Simulation summary

Calculations on Cr-doped rocksalt GaN with 16.7% of the cation sites substituted (stress-free, one quasi-random Ga40Cr8N48 cell) with r2SCAN (remark: the same calculation in r2SCAN+rVV10 missed its lab check; an electronic state is unsure) yield an energy relative to the wurtzite phase of 563.5 meV per formula unit.

Calculations on layered hexagonal AlN doped with 4.17 cat% Fe, held flat (stress-free, one quasi-random Al46Fe2N48 cell) with PBEsol (remark: not checked against measurements) yield an energy relative to the wurtzite phase of 181.3 meV per formula unit.

Calculations on ZB Zn₀.₆₇Mg₀.₃₃O containing aluminum dopants on 12.5% of cation sites and compensating cation vacancies at a site fraction of 6.25% (stress-free, one quasi-random Zn23Mg16Al6O48 cell) with r2SCAN+rVV10 (remark: not checked against measurements) yield an energy relative to the wurtzite phase of 47.1 meV per formula unit.

Calculations on zinc blende Al0.67Sc0.33N with Ti on 8.33% of the cation sites and C on 8.33% of the anion sites (stress-free, one quasi-random Al28Sc16Ti4C4N44 cell) with r2SCAN+rVV10 (remark: not checked against measurements) yield an energy relative to the wurtzite phase of 129.5 meV per formula unit.